First-principles data

- a-InGaZnO₄ (cooling rate 270 K/ps), O atom (bonded to 1 In, 1 Ga and 2 Zn at 1.91 to 2.29 Å), melt-quench model no. 8, without defects: r2SCAN (remark: such values missed their lab check; a learned potential made the glass) NQCC C_Q for ¹⁷O -4.34 MHz, EFG tensor asymmetry 0.67